| formula | symmetry | functional | formation energy [eV per atom] |
|---|---|---|---|
| CrCoP2 | P2_1/m | r2SCAN | -0.49 |
| Sr6CaY2Cu6Ga3O21 | Cc | r2SCAN | -2.29 |